{"compound": "ZrTiIr6", "space_group": "R-3m", "system": "2 + 2 superlattice", "method": "MACE-MPA-0 (machine-learned potential)", "Voigt–Reuss–Hill shear modulus [GPa]": 164.6, "Hill-averaged Young's modulus [GPa]": 415.7, "Hill-averaged Poisson ratio": 0.262, "longitudinal wave speed c_L in a polycrystal [km/s]": 5.391, "transverse sound velocity v_t of the polycrystalline aggregate [km/s]": 3.060, "Debye temperature derived from elastic moduli [K]": 408.4}
{"compound": "orthorhombic strontium indium silicide Sr2InSi", "space_group": "No. 38", "method": "PET-OMAD-S (machine-learned potential)", "Voigt–Reuss–Hill shear modulus [GPa]": 21.89, "Hill-averaged Young's modulus [GPa]": 54.03, "Hill-averaged Poisson ratio": 0.234, "longitudinal wave speed c_L in a polycrystal [km/s]": 3.836, "transverse sound velocity v_t of the polycrystalline aggregate [km/s]": 2.260, "Debye temperature derived from elastic moduli [K]": 237.8}
{"compound": "trigonal Ni3Pd3Cd2 intermetallic", "space_group": "No. 164", "system": "(2,2) superlattice", "method": "MACE-MPA-0 (machine-learned potential)", "Voigt–Reuss–Hill shear modulus [GPa]": 39.63, "Hill-averaged Young's modulus [GPa]": 106.6, "Hill-averaged Poisson ratio": 0.345, "longitudinal wave speed c_L in a polycrystal [km/s]": 4.108, "transverse sound velocity v_t of the polycrystalline aggregate [km/s]": 1.996, "Debye temperature derived from elastic moduli [K]": 270.6}
{"compound": "monoclinic LuScMn2Ru2Si2Ge2", "space_group": "No. 3", "system": "(2,2) superlattice", "method": "MACE-MPA-0 (machine-learned potential)", "Voigt–Reuss–Hill shear modulus [GPa]": 54.29, "Hill-averaged Young's modulus [GPa]": 143.7, "Hill-averaged Poisson ratio": 0.324, "longitudinal wave speed c_L in a polycrystal [km/s]": 5.268, "transverse sound velocity v_t of the polycrystalline aggregate [km/s]": 2.689, "Debye temperature derived from elastic moduli [K]": 354.4}
{"compound": "HfZrTiAlN", "space_group": "Pmma", "system": "2 + 2 superlattice", "method": "PET-OMat-S (machine-learned potential)", "Voigt–Reuss–Hill shear modulus [GPa]": 84.89, "Hill-averaged Young's modulus [GPa]": 210.3, "Hill-averaged Poisson ratio": 0.239, "longitudinal wave speed c_L in a polycrystal [km/s]": 5.793, "transverse sound velocity v_t of the polycrystalline aggregate [km/s]": 3.394, "Debye temperature derived from elastic moduli [K]": 443.1}
{"compound": "tetragonal MnPd4Ni3 intermetallic", "space_group": "No. 139", "method": "PET-OMat-S (machine-learned potential)", "Voigt–Reuss–Hill shear modulus [GPa]": 62.63, "Hill-averaged Young's modulus [GPa]": 165.5, "c11 [GPa]": 215.3, "c12 [GPa]": 117.5, "c13 [GPa]": 134.9, "c33 [GPa]": 183.8}
{"compound": "tetragonal Fe2Pt2NiAuCu2", "space_group": "No. 115", "system": "(1,1) superlattice", "method": "EAM (force field)", "Voigt–Reuss–Hill shear modulus [GPa]": 46.22, "Hill-averaged Young's modulus [GPa]": 127.2, "Hill-averaged Poisson ratio": 0.376, "longitudinal wave speed c_L in a polycrystal [km/s]": 4.004, "transverse sound velocity v_t of the polycrystalline aggregate [km/s]": 1.784, "Debye temperature derived from elastic moduli [K]": 257.2}
{"compound": "Ti4ZnGaN2", "space_group": "P-3m1", "system": "2 + 2 superlattice", "method": "PET-OMAD-S (machine-learned potential)", "Voigt–Reuss–Hill shear modulus [GPa]": 87.82, "Hill-averaged Young's modulus [GPa]": 218.6, "Hill-averaged Poisson ratio": 0.245, "longitudinal wave speed c_L in a polycrystal [km/s]": 6.683, "transverse sound velocity v_t of the polycrystalline aggregate [km/s]": 3.885, "Debye temperature derived from elastic moduli [K]": 550.8}
{"compound": "YIrAs", "space_group": "I41md", "method": "PET-MAD-S 1.6 (machine-learned potential)", "Voigt–Reuss–Hill shear modulus [GPa]": 31.95, "Hill-averaged Young's modulus [GPa]": 88.86, "c11 [GPa]": 154.2, "c12 [GPa]": 107.0, "c13 [GPa]": 129.7, "c33 [GPa]": 220.6}
{"compound": "orthorhombic MgIrZn intermetallic", "space_group": "No. 38", "method": "PET-OMat-S (machine-learned potential)", "Voigt–Reuss–Hill shear modulus [GPa]": 60.04, "Hill-averaged Young's modulus [GPa]": 155.4, "Hill-averaged Poisson ratio": 0.294, "longitudinal wave speed c_L in a polycrystal [km/s]": 4.462, "transverse sound velocity v_t of the polycrystalline aggregate [km/s]": 2.408, "Debye temperature derived from elastic moduli [K]": 324.0}
{"compound": "tetragonal CoIn2 intermetallic", "space_group": "No. 140", "method": "MACE-MPA-0 (machine-learned potential)", "Voigt–Reuss–Hill shear modulus [GPa]": 43.08, "Hill-averaged Young's modulus [GPa]": 107.7, "c11 [GPa]": 139.7, "c12 [GPa]": 64.98, "c13 [GPa]": 36.42, "c33 [GPa]": 106.7}
{"compound": "tetragonal francium cesium platinum hydride FrCsPtH2", "space_group": "No. 107", "system": "(1,1) superlattice", "method": "PET-MAD-S 1.6+D3(BJ) (machine-learned potential)", "Voigt–Reuss–Hill shear modulus [GPa]": 3.88, "Hill-averaged Young's modulus [GPa]": 10.74, "highest Γ-point phonon frequency of the simulation cell [cm-1]": 2021, "Hill-averaged Poisson ratio": 0.385}
{"compound": "orthorhombic FeNiPd3Au intermetallic", "space_group": "No. 47", "system": "(1,1) superlattice", "method": "EAM (force field)", "Voigt–Reuss–Hill shear modulus [GPa]": 48.92, "Hill-averaged Young's modulus [GPa]": 134.2, "Hill-averaged Poisson ratio": 0.372, "longitudinal wave speed c_L in a polycrystal [km/s]": 4.402, "transverse sound velocity v_t of the polycrystalline aggregate [km/s]": 1.988, "Debye temperature derived from elastic moduli [K]": 276.2}
{"compound": "tetragonal CaYSeS", "space_group": "No. 99", "system": "(2,2) superlattice", "method": "MACE-MPA-0 (machine-learned potential)", "Voigt–Reuss–Hill shear modulus [GPa]": 42.87, "Hill-averaged Young's modulus [GPa]": 106.1, "Hill-averaged Poisson ratio": 0.238, "longitudinal wave speed c_L in a polycrystal [km/s]": 5.419, "transverse sound velocity v_t of the polycrystalline aggregate [km/s]": 3.179, "Debye temperature derived from elastic moduli [K]": 366.4}
{"compound": "monoclinic FeCo2Ni2Pt intermetallic", "space_group": "No. 8", "system": "(2,2) superlattice", "method": "EAM (force field)", "Voigt–Reuss–Hill shear modulus [GPa]": 58.30, "Hill-averaged Young's modulus [GPa]": 157.9, "Hill-averaged Poisson ratio": 0.354, "longitudinal wave speed c_L in a polycrystal [km/s]": 4.689, "transverse sound velocity v_t of the polycrystalline aggregate [km/s]": 2.227, "Debye temperature derived from elastic moduli [K]": 331.0}
{"compound": "trigonal ordered Zn0.5Cd0.5Se", "space_group": "No. 156", "system": "(3,3) superlattice", "method": "PET-MAD-S 1.6 (machine-learned potential)", "Voigt–Reuss–Hill shear modulus [GPa]": 20.52, "Hill-averaged Young's modulus [GPa]": 54.53, "Hill-averaged Poisson ratio": 0.329, "longitudinal wave speed c_L in a polycrystal [km/s]": 3.849, "transverse sound velocity v_t of the polycrystalline aggregate [km/s]": 1.945, "Debye temperature derived from elastic moduli [K]": 220.0}